Calculated properties

F3Pt [R-3, no. 148]; r2SCAN shifted to the HSE06 gap; refractive index at 589 nm (across c): 2.38; refractive index at 589 nm (along c): 2.55
Zr3TiSe8 [R-3m]; DFT-HSE06; theoretical band gap: 0.59 eV
CaIn15Mg4 [P4/mmm, no. 123]; DFT-r2SCAN; permittivity at 633 nm (ε1): -37; permittivity at 633 nm (ε2): 16
Ga4Rh2RuY [R-3m, no. 166]; DFT-r2SCAN; theoretical band gap: 0.00 eV